Simulation summary

When trigonal Zn4Si in P-3m1 is calculated with DFT-r2SCAN, the rms Fermi velocity is 11.11 10⁵ m/s, the plasma energy along the a direction is 6.92 eV, the b-axis plasma energy ħω_p is 6.92 eV and the ħω_p,c is 9.12 eV.
We ran DFT-r2SCAN on hexagonal CrP (chromium monophosphide) in P-6m2 and found that its rms Fermi velocity is 4.36 10⁵ m/s, its plasma energy along the a direction is 4.25 eV, its b-axis plasma energy ħω_p is 4.25 eV and its ħω_p,c is 4.58 eV.
We ran DFT-r2SCAN on fluorite-type cobalt disilicide in Fm-3m and found that its rms Fermi velocity is 7.98 10⁵ m/s, its plasma energy along the a direction is 6.54 eV, its b-axis plasma energy ħω_p is 6.54 eV and its ħω_p,c is 6.54 eV.
When orthorhombic Sc3HfN4 in Cmmm is calculated with DFT-r2SCAN, the rms Fermi velocity is 8.80 10⁵ m/s, the plasma energy along the a direction is 5.23 eV, the b-axis plasma energy ħω_p is 5.02 eV and the ħω_p,c is 5.22 eV.